Computed values

compound	symmetry	theory	modulus of rigidity [GPa]	E-modulus [GPa]
Ca2Y2Te5	#164	r²SCAN+rVV10	18	45
Ti4CN3	#221	DFT (r2SCAN)	211	509
BiAs3O6	#212	DFT (PBEsol)	11	27
Na2LiBa4AgTe4F4	#16	DFT (r2SCAN)	20	51